Calculated properties

r2SCAN meta-GGA run on Na5B2P3O13 [P21] finished: electron density-of-states effective mass = 0.54 m_0, conduction-band effective DOS at 300 K = 1e+19 cm⁻³, energy of the next conduction band above the lowest one = 1.08 eV, m_h = 25 m_0, m_dh* = 13 m_0, N_v at 300 K = 1.2e+21 cm⁻³
r2SCAN meta-GGA run on monoclinic CsAc(HF2)2F2 [C2/c] finished: electron density-of-states effective mass = 0.49 m_0, conduction-band effective DOS at 300 K = 8.6e+18 cm⁻³, energy of the next conduction band above the lowest one = 1.13 eV, m_h = 21 m_0, m_dh* = 18 m_0, N_v at 300 K = 1.9e+21 cm⁻³